the (1 0 0) baddeleyite-type TaNO surface (9.8 Å film) was studied in GGA-PBEsol, where its electron affinity equals 5.2 eV.

Within r2SCAN+D3(BJ), the (1 1 0) surface of bismuth oxide (BiO2) [No. 15] (5.9 Å film) is found to have a surface energy of 1.2 J/m².

Within PET-MAD-S 1.6 (machine-learned potential), the (10-10) surface of WPt5 intermetallic [No. 155] (5.5 Å film) is found to have a surface energy of 2.3 J/m².

The (1 1 0) surface of MnNi2Al3 intermetallic [No. 123] (4.0 Å film) was studied in HSE12, where its work function equals 4.7 eV.

Within HSE, I substituting for Te in Pb2SnSe2Te [P-3m1] (1 in 4) is found to have a substitution energy of 0.4 eV.

Within HSE12s, a neutral Kr interstitial in Sr2Ga2Ge [C2/m] (30-atom cell) is found to have a density of states within about 0.4 eV of the Fermi level of 0.317 states/eV per atom.

Pt13Ni3 intermetallic [No. 38] was studied in GGA-PBEsol, where its density of states within about 0.4 eV of the Fermi level equals 1.488 states/eV per atom, its spin polarisation near the Fermi level equals -22.11 % and its largest spin moment on one atom equals 0.830 μB.

The (1 0 0) surface of sodium palladium thallium fluoride (NaPdTl2F6) [No. 139] (8.9 Å film) was studied in GGA-PBEsol, where its work function equals 5.3 eV.

The (0001) surface of Fe5Al2 intermetallic [No. 166] (11.6 Å film) was studied in HSEsol, where its net magnetic moment equals 1.9 μB per atom.

A neutral Pd vacancy (next to 4 Mg, 6 Pd and 4 Sc) in Mg2ScPd3 [P4/mmm] (24-atom cell, from the pure elements) was studied in r²SCAN, where its formation energy equals 2.1 eV.

The (0 1 0) surface of scandium hafnium zirconium nitride (ScHf2Zr3N6) [No. 12] (4.8 Å film) was studied in PET-OMAD-S (machine-learned potential), where its surface energy equals 3.2 J/m².

Within HISS+SOC, Ni substituting for Si (next to 3 Ru, 4 Sc and 2 Ti) in Sc2TiRu3Si3 [Cm] (1 in 9) (remark: doubtful: the average over energy may be far from the value at the Fermi level itself, and can even change the other way) is found to have a density of states within about 0.4 eV of the Fermi level of 0.113 states/eV per atom.

Within LDA, a slab cut parallel to the (11-20) plane of As1 I1 Sr2 (about 9 Å thick (on the ordered crystal's own axes)) is found to have an electron affinity of 2.7 eV.

Within GGA-PBEsol, Zr4Au4Al3Ga [P-43m] is found to have a mean electron effective mass of 0.32 electron masses.

nickel germanide (Ni3Ge4) [No. 12] was studied in r²SCAN, where its theoretical band gap equals 0.0 eV.

V2Fe3Al [P4/mmm] was studied in PET-OMat-S (machine-learned potential), where its lowest optical phonon at the zone centre (negative if imaginary) equals 136.5 cm⁻¹.